Calculated properties

When the reaction Ru(EtCp)(dmpd)(g) + CH3OH(g) → Ru(s) + Hdmpd(g) + EtCpH(g) + HCHO(g) (EtCpH: 1-ethylcyclopentadiene, Hdmpd: 2,4-dimethyl-1,3-pentadiene, dmpd: 2,4-dimethylpentadienyl) is calculated with rev-vdW-DF2 (remark: this method missed its lab check, putting depositions too far uphill), the ΔE_rxn (electronic) is 0.55 eV, the ΔrG at 200 °C, pi = 1 bar for every gas is -0.59 eV, the ΔrG at 300 °C, pi = 1 bar for every gas is -0.81 eV and the ΔrG at 400 °C, pi = 1 bar for every gas is -1.02 eV. We ran RPBE//rev-vdW-DF2 on the reaction Sc(Me-amd)Cp2(g) + 15/8 SiH2Cl2(g) → ScSi(s) + 5/2 CpH(g) + 7/8 SiHCl3(g) + 3/2 HCN(g) + 17/8 H2(g) + 1/4 N2(g) + 9/8 HCl(g) (Me-amd: N,N'-dimethylacetamidinate) (remark: this method missed its lab check, putting depositions too far uphill) and found that its ΔE_rxn (electronic) is 5.55 eV, its ΔrG at 200 °C, pi = 1 bar for every gas is 1.40 eV, its ΔrG at 300 °C, pi = 1 bar for every gas is 0.66 eV and its ΔrG at 400 °C, pi = 1 bar for every gas is -0.08 eV. When the reaction 1/3 [CuCl]3(g) + 1/2 H2O(g) → Cu(s) + 1/4 O2(g) + HCl(g) is calculated with r2SCAN+rVV10//rev-vdW-DF2 (remark: this method missed its lab check, putting depositions too far uphill), the ΔE_rxn (electronic) is 0.90 eV, the ΔrG at 200 °C, pi = 1 bar for every gas is 0.62 eV, the ΔrG at 300 °C, pi = 1 bar for every gas is 0.58 eV and the ΔrG at 400 °C, pi = 1 bar for every gas is 0.54 eV. When the reaction 1/2 [Cu(iPr-amd)]2(g) + 2 Al(CH3)3(g) → CuAl(s) + Al(iPr-amd)(CH3)2(g) + 1/2 CH2CCH2(g) + 5/2 CH4(g) (iPr-amd: N,N'-diisopropylacetamidinate) is calculated with RPBE//rev-vdW-DF2 (remark: this method missed its lab check, putting depositions too far uphill), the ΔE_rxn (electronic) is -2.70 eV, the ΔrG at 200 °C, pi = 1 bar for every gas is -3.21 eV, the ΔrG at 300 °C, pi = 1 bar for every gas is -3.31 eV and the ΔrG at 400 °C, pi = 1 bar for every gas is -3.41 eV. When the overall reaction MoO2Cl2(g) + Si2Cl6(g) + 6H2(g) = MoSi2(s) + 8HCl(g) + 2H2O(g) is calculated with RPBE//rev-vdW-DF2 (remark: this method missed its lab check, putting depositions too far uphill), the ΔE_rxn (electronic) is 3.36 eV, the ΔrG at 200 °C, pi = 1 bar for every gas is 2.17 eV, the ΔrG at 300 °C, pi = 1 bar for every gas is 1.85 eV and the ΔrG at 400 °C, pi = 1 bar for every gas is 1.54 eV. When the reaction 2 Ni(CO)4(g) + 3/2 [Al(CH3)3]2(g) → Ni2Al3(s) + 9/2 C2H6(g) + 8 CO(g) is calculated with rev-vdW-DF2 (remark: this method missed its lab check, putting depositions too far uphill), the ΔE_rxn (electronic) is 1.08 eV, the ΔrG at 200 °C, pi = 1 bar for every gas is -4.25 eV, the ΔrG at 300 °C, pi = 1 bar for every gas is -5.33 eV and the ΔrG at 400 °C, pi = 1 bar for every gas is -6.37 eV. When the reaction Ti(N(CH3)2)3Cp(g) + 2 SiH3N(CH3)2(g) → TiSi2(s) + CpH(g) + 3 HN(CH3)2(g) + 2 CH3NCH2(g) + 2 H2(g) is calculated with optB88-vdW//rev-vdW-DF2 (remark: this method missed its lab check, putting depositions too far uphill), the ΔE_rxn (electronic) is 3.82 eV, the ΔrG at 200 °C, pi = 1 bar for every gas is 0.35 eV, the ΔrG at 300 °C, pi = 1 bar for every gas is -0.33 eV and the ΔrG at 400 °C, pi = 1 bar for every gas is -1.01 eV. When the reaction 5 Ta(CH3)3Cl2(g) + 7/2 H2(g) + 6 NH3(g) → Ta5N6(s) + 15 CH4(g) + 10 HCl(g) is calculated with r2SCAN+rVV10//rev-vdW-DF2 (remark: this method missed its lab check, putting depositions too far uphill), the ΔE_rxn (electronic) is -13.04 eV, the ΔrG at 200 °C, pi = 1 bar for every gas is -18.08 eV, the ΔrG at 300 °C, pi = 1 bar for every gas is -18.99 eV and the ΔrG at 400 °C, pi = 1 bar for every gas is -19.88 eV. When the reaction Ni(iPr-dad)2(g) + 5 CH3OH(g) → Ni(s) + 4 HCN(g) + 5 CO(g) + 12 CH4(g) (iPr-dad: 1,4-diisopropyl-1,4-diazabutadiene) is calculated with optB88-vdW//rev-vdW-DF2 (remark: this method missed its lab check, putting depositions too far uphill), the ΔE_rxn (electronic) is 4.39 eV, the ΔrG at 200 °C, pi = 1 bar for every gas is -7.80 eV, the ΔrG at 300 °C, pi = 1 bar for every gas is -10.02 eV and the ΔrG at 400 °C, pi = 1 bar for every gas is -12.22 eV. When the reaction 3 HfF4(g) + 6 (CH3)2NNH2(g) → Hf3N4(s) + 6 CH3NCH2(g) + 2 NH3(g) + 12 HF(g) is calculated with rev-vdW-DF2 (remark: this method missed its lab check, putting depositions too far uphill), the ΔE_rxn (electronic) is 8.83 eV, the ΔrG at 200 °C, pi = 1 bar for every gas is 0.63 eV, the ΔrG at 300 °C, pi = 1 bar for every gas is -0.87 eV and the ΔrG at 400 °C, pi = 1 bar for every gas is -2.38 eV. When the reaction Ni(CH2CHCH2)2(g) + 2 SiH3CH3(g) → NiSi2(cr) + 3 C2H4(g) + C2H2(g) + 4 H2(g) is calculated with optB88-vdW//rev-vdW-DF2 (remark: this method missed its lab check, putting depositions too far uphill), the ΔE_rxn (electronic) is 2.51 eV, the ΔrG at 200 °C, pi = 1 bar for every gas is -0.93 eV, the ΔrG at 300 °C, pi = 1 bar for every gas is -1.55 eV and the ΔrG at 400 °C, pi = 1 bar for every gas is -2.18 eV. When the reaction Ir(C2H4)2Cp(g) + 15/7 AlH(CH3)2(g) → IrAl(s) + 8/7 AlCp(g) + 2 C2H4(g) + 25/7 CH4(g) is calculated with r2SCAN+rVV10//rev-vdW-DF2 (remark: this method missed its lab check, putting depositions too far uphill), the ΔE_rxn (electronic) is -4.09 eV, the ΔrG at 200 °C, pi = 1 bar for every gas is -5.72 eV, the ΔrG at 300 °C, pi = 1 bar for every gas is -6.08 eV and the ΔrG at 400 °C, pi = 1 bar for every gas is -6.43 eV. We ran optB88-vdW//rev-vdW-DF2 on the reaction Co(tmeda)Cl2(g) + 3 AlH(CH3)2(g) → CoAl(s) + 2 AlH(CH3)Cl(g) + 4 C2H4(g) + 2 HCN(g) + 11/2 H2(g) (tmeda: tetramethylethylenediamine) (remark: this method missed its lab check, putting depositions too far uphill) and found that its ΔE_rxn (electronic) is 4.10 eV, its ΔrG at 200 °C, pi = 1 bar for every gas is -3.22 eV, its ΔrG at 300 °C, pi = 1 bar for every gas is -4.47 eV and its ΔrG at 400 °C, pi = 1 bar for every gas is -5.72 eV. When the reaction 3 Al(CH3CH(CH2)CH3)3(g) + Zr(N(CH3)2)3Cp(g) → ZrAl3(s) + 7/6 CH3CH(CH3)CH3(g) + 47/6 CH3C(CH2)CH3(g) + 3 CH3NCH2(g) + 5/3 CH3CCH(g) + 4 H2(g) is calculated with rev-vdW-DF2 (remark: this method missed its lab check, putting depositions too far uphill), the ΔE_rxn (electronic) is 10.85 eV, the ΔrG at 200 °C, pi = 1 bar for every gas is -0.47 eV, the ΔrG at 300 °C, pi = 1 bar for every gas is -2.52 eV and the ΔrG at 400 °C, pi = 1 bar for every gas is -4.56 eV. We ran r2SCAN+rVV10//rev-vdW-DF2 on the reaction Co(tmeda)Cl2(g) + CH3CH(CH3)OH(g) → Co(s) + tmeda(g) + CH3C(CH3)O(g) + 2 HCl(g) (tmeda: tetramethylethylenediamine) (remark: this method missed its lab check, putting depositions too far uphill) and found that its ΔE_rxn (electronic) is 2.34 eV, its ΔrG at 200 °C, pi = 1 bar for every gas is 0.61 eV, its ΔrG at 300 °C, pi = 1 bar for every gas is 0.32 eV and its ΔrG at 400 °C, pi = 1 bar for every gas is 0.03 eV. When the reaction HfI4(gas) + 4/3 Si3H8(gas) ⟶ HfSi2(solid) + 2 SiI2(gas) + 16/3 H2(gas) is calculated with optB88-vdW//rev-vdW-DF2 (remark: this method missed its lab check, putting depositions too far uphill), the ΔE_rxn (electronic) is 2.91 eV, the ΔrG at 200 °C, pi = 1 bar for every gas is -0.01 eV, the ΔrG at 300 °C, pi = 1 bar for every gas is -0.55 eV and the ΔrG at 400 °C, pi = 1 bar for every gas is -1.11 eV. When the reaction 3 HfN(s) + NH3(g) → Hf3N4(s) + 3/2 H2(g) is calculated with r2SCAN+rVV10//rev-vdW-DF2 (remark: not checked against measurements), the ΔE_rxn (electronic) is -0.35 eV, the ΔrG at 200 °C, pi = 1 bar for every gas is -0.73 eV, the ΔrG at 300 °C, pi = 1 bar for every gas is -0.75 eV and the ΔrG at 400 °C, pi = 1 bar for every gas is -0.77 eV. When the reaction Ir(cod)Cp(g) + 23/5 N2H4(g) → Ir(s) + 46/5 HCN(g) + 11/2 H2(g) + 19/5 CH4(g) (cod: 1,5-cyclooctadiene) is calculated with RPBE//rev-vdW-DF2 (remark: this method missed its lab check, putting depositions too far uphill), the ΔE_rxn (electronic) is 4.00 eV, the ΔrG at 200 °C, pi = 1 bar for every gas is -7.48 eV, the ΔrG at 300 °C, pi = 1 bar for every gas is -9.42 eV and the ΔrG at 400 °C, pi = 1 bar for every gas is -11.37 eV. We ran optB88-vdW//rev-vdW-DF2 on the reaction 9 Cu(P(CH3)3)(acac)(g) + 13 Al(CH3)3(g) → Cu9Al4(s) + 9 Al(acac)(CH3)2(g) + 9 P(CH3)3(g) + 21 CH3(g) (acac: acetylacetonate) (remark: this method missed its lab check, putting depositions too far uphill) and found that its ΔE_rxn (electronic) is 13.70 eV, its ΔrG at 200 °C, pi = 1 bar for every gas is 2.33 eV, its ΔrG at 300 °C, pi = 1 bar for every gas is 0.37 eV and its ΔrG at 400 °C, pi = 1 bar for every gas is -1.56 eV. When the reaction 29/2 ZrSi2(s) + Zr(CH3O)(MeCp)2(CH3)(g) → 1/2 ZrO2(s) + 15 ZrSi(s) + 14 SiC(s) + 10 H2(g) is calculated with rev-vdW-DF2 (remark: this method missed its lab check, putting depositions too far uphill), the ΔE_rxn (electronic) is -6.92 eV, the ΔrG at 200 °C, pi = 1 bar for every gas is -12.70 eV, the ΔrG at 300 °C, pi = 1 bar for every gas is -13.47 eV and the ΔrG at 400 °C, pi = 1 bar for every gas is -14.23 eV. We ran optB88-vdW//rev-vdW-DF2 on the reaction WH2Cp2(g) + 4 H2(g) → W(s) + 5 C2H4(g) (remark: this method missed its lab check, putting depositions too far uphill) and found that its ΔE_rxn (electronic) is -0.57 eV, its ΔrG at 200 °C, pi = 1 bar for every gas is -0.79 eV, its ΔrG at 300 °C, pi = 1 bar for every gas is -0.96 eV and its ΔrG at 400 °C, pi = 1 bar for every gas is -1.12 eV. When the reaction 22/5 Ti5Si3(s) + Si2H6(g) → 19/5 Ti5Si4(s) + 3 TiH2(s) is calculated with RPBE//rev-vdW-DF2 (remark: not checked against measurements), the ΔE_rxn (electronic) is -3.44 eV, the ΔrG at 200 °C, pi = 1 bar for every gas is -2.04 eV, the ΔrG at 300 °C, pi = 1 bar for every gas is -1.76 eV and the ΔrG at 400 °C, pi = 1 bar for every gas is -1.49 eV. We ran rev-vdW-DF2 on the reaction Rh(hfac)(CO)2(g) + 3/4 Al(CH3)3(g) → Rh(s) + 3/4 Al(hfac)(CH3)2(g) + 1/2 CF3CHO(g) + 1/2 C2H4(g) + 2 CO(g) (hfac: hexafluoroacetylacetonate) (remark: this method missed its lab check, putting depositions too far uphill) and found that its ΔE_rxn (electronic) is 0.35 eV, its ΔrG at 200 °C, pi = 1 bar for every gas is -1.11 eV, its ΔrG at 300 °C, pi = 1 bar for every gas is -1.39 eV and its ΔrG at 400 °C, pi = 1 bar for every gas is -1.67 eV. We ran rev-vdW-DF2 on the reaction Pt(CH3)3Cp(g) + 8 NH3(g) → Pt(s) + 8 HCN(g) + 15 H2(g) (remark: this method missed its lab check, putting depositions too far uphill) and found that its ΔE_rxn (electronic) is 16.34 eV, its ΔrG at 200 °C, pi = 1 bar for every gas is 4.44 eV, its ΔrG at 300 °C, pi = 1 bar for every gas is 2.65 eV and its ΔrG at 400 °C, pi = 1 bar for every gas is 0.82 eV.